Simulation summary

Sr$_{2}$CoPdAs$_{4}$ (strontium cobalt palladium arsenide) (space group Amm2)
functional: r2SCAN meta-GGA
D(E$_{F}$): 0.33 per eV per atom

LaYNi$_{4}$In$_{2}$ intermetallic (space group Pmm2)
functional: r2SCAN meta-GGA
La 5d orbital occupancy per atom: 2.5
mean energy of the filled lanthanum 5d states measured from the Fermi level: -2.55 eV
La 4f orbital occupancy per atom: 0.2
mean energy of the filled lanthanum 4f states measured from the Fermi level: -1.70 eV
Y 4d orbital occupancy per atom: 2.1
mean energy of the filled yttrium 4d states measured from the Fermi level: -2.48 eV

C$_{6}$H$_{18}$N$_{2}$O$_{10}$Te$_{2}$V$_{2}$ (space group P2$_{1}$/c)
functional: r2SCAN+U+rVV10 shifted to the HSE06 gap
n(0): 1.87
electronic dielectric constant: 3.51
refractive index n (λ = 589 nm): 1.92
Δn(λ → ∞): 0.072
589 nm birefringence: 0.088
ν$_{d}$: 26

SrPdIn$_{5}$ intermetallic (space group P4/mmm)
functional: r2SCAN meta-GGA
mean atomic volume: 25.0 Å³/atom

CaPd$_{2}$Au$_{4}$ intermetallic (space group I4/mmm)
functional: r2SCAN meta-GGA
formation energy per atom: -0.46 eV/atom

LaMoB3 (space group P21/m)
functional: r2SCAN meta-GGA
hyperbolic window width: 0.00 eV
avg. Im ε$_{inter}$ for λ from 800 to 2500 nm: 47

Sr$_{3}$Ca$_{12}$Mg intermetallic (space group P4/mmm)
functional: r2SCAN meta-GGA
visible light transmittance of a 10 nm film: 65 %
hyperbolic window width: 0.00 eV
avg. Im ε$_{inter}$ for λ from 800 to 2500 nm: 19

CoTaO4 (space group P2/c)
functional: r2SCAN+U shifted to the HSE06 gap
direct-transition absorption onset at α = 1 × 10⁴ cm⁻¹: 3.50 eV
computed excess of the optical onset over the energy gap: 0.27 eV
direct-transition absorption onset at α = 10 × 10⁴ cm⁻¹: 3.81 eV
α at 589 nm (direct transitions only): 0.00 per μm
limiting efficiency of a 0.5-micrometre-thick solar cell based on the direct absorption spectrum: 1.3 %